Task: estimate the WC result for tetragonal CaAgTe2 [P4/mmm].
Answer: density of states within about 0.2 eV of the Fermi level 0.487 states/eV per atom and mean Fermi velocity 5.329 10⁵ m/s

Q: What does r2SCAN give for CsCdInCl6 [P312] (remark: doubtful)?
A: The hole mass (harmonic mean over directions) is 8.604 m_e.

Q: What does HSE06 give for tetragonal MgPb3S2SeTe [I4mm]?
A: The theoretical smallest direct gap is 1.295 eV and the median energy of the optical transitions is 3.625 eV.

Q: What does r²SCAN+rVV10 give for orthorhombic PtCuAl2 [Cmme]?
A: The density of states within about 0.2 eV of the Fermi level is 0.198 states/eV per atom.

Task: estimate the r²SCAN+rVV10 result for Sn5Ge3O8 [P4mm] (+1.5% biaxial strain in the (001) plane).
Answer: energy relative to the unstrained cell 4.273 meV/atom and mean in-plane stress, positive in tension 3.003 GPa

Task: estimate the PBEsol result for cubic CsMnC3N3 [Fm-3m] (-2.25% uniaxial strain along [111]).
Answer: density of states within about 0.4 eV of the Fermi level 0.232 states/eV per atom, spin polarisation near the Fermi level -90.27 %, largest spin moment on one atom 1.443 μB, energy relative to the unstrained cell 0.612 meV/atom and uniaxial stress, positive in tension -0.564 GPa

Task: estimate the r²SCAN0 result for ZrTi3Pt4In2Sb2 [C2] (on the lattice of ZrTi3Ni4In2Sb2).
Answer: theoretical smallest direct gap 2.297 eV

Task: estimate the MACE-MPA-0 (machine-learned potential) result for monoclinic IrSi2 [C2/m].
Answer: bulk modulus 172 GPa

Q: What does MS0 give for triclinic Rh4BiP3S4 [P1] (P1 order with 42% unlike pairs)?
A: The mean electron mass is 1.72 m_e.

Q: What does PET-OMat-S (machine-learned potential) give for tetragonal Au5AgSb [P4/mmm] (-3% biaxial strain in the (100) plane)?
A: The energy relative to the unstrained cell is 10.04 meV/atom and the mean in-plane stress, positive in tension is -2.708 GPa.

Task: estimate the rVV10 result for rhombohedral CB4Cl6O [R3m] (+3% shear strain between [0001] and [11-20]).
Answer: energy relative to the unstrained cell 0.258 meV/atom and shear stress 0.132 GPa

Task: estimate the PBEsol result for monoclinic Sc3CuPt [P2/m].
Answer: volume 19.5 Å³/atom

Q: What does HSE06 give for Heusler MnCo2Sb [Fm-3m]?
A: The density of states within about 0.2 eV of the Fermi level is 0.212 states/eV per atom, the spin polarisation near the Fermi level is 37.78 % and the largest spin moment on one atom is 3.879 μB.

Q: What does WC give for trigonal MgMnBr6 [P312]?
A: The largest spin moment on one atom is 2.803 μB, the magnetocrystalline anisotropy (positive for an easy axis) is -0.157 meV/atom, the magnetocrystalline anisotropy per volume (positive for an easy axis) is -1.013 MJ/m³ and the orbital moment of the most magnetic element is 0.046 μB.

Q: What does rVV10 give for triclinic C22H15Cl2O6P [P1] (remark: doubtful)?
A: The hole mass (harmonic mean over directions) is 3.713 m_e.

Q: What does PBEsol give for In3AlNAs3 [P3m1]?
A: The energy of formation is -0.05 eV/atom.

Q: What does PBEsol give for Zr2PdSi2 [Immm] (at 1.5 GPa)?
A: The density of states within about 0.2 eV of the Fermi level is 0.619 states/eV per atom.

Task: estimate the LDA result for trigonal CrTiNbN3 [P3m1] (remark: doubtful: it includes the strain energy of another functional's geometry).
Answer: energy of formation -1.42 eV/atom

Task: estimate the HSE06+D3 result for thiourea (CH4N2S) phase VI (at 1.5 GPa).
Answer: theoretical smallest direct gap 4.499 eV and hole mass (harmonic mean over directions) 1.807 m_e

Q: What does SCAN+rVV10 give for CuAl2-type iron distannide (-2.4% biaxial strain in the (001) plane)?
A: The net moment is 0.60 μB/atom.

Q: What does HSE06 give for orthorhombic PbCdSn2Se4 [Cmmm]?
A: The theoretical band gap is 0.00 eV.

Task: estimate the PBEsol result for orthorhombic CaLaCo2Si4 [Amm2].
Answer: density of states within about 0.2 eV of the Fermi level 0.621 states/eV per atom

Task: estimate the rigid-ion Morse (force field) result for MgSc2SnO6 [P-6m2].
Answer: volume 12.4 Å³/atom

Q: What does PBEsol give for orthorhombic Nb3VO8 [Pmmm] (-0.8% uniaxial strain along [100])?
A: The density of states within about 0.4 eV of the Fermi level is 0.490 states/eV per atom, the spin polarisation near the Fermi level is 38.60 % and the largest spin moment on one atom is 1.594 μB.